Computed values

compound, space group, case, functional, remark, result
ordered In0.25Ga0.75As0.75Sb0.25, No. 6, -, M06-SX, doubtful, calculated gap between filled and empty levels 0.164 eV
Hf2GaN, R3m, "(11-20) surface, 4.8 Å film", hybrid DFT (HSE06), -, work function 3.54 eV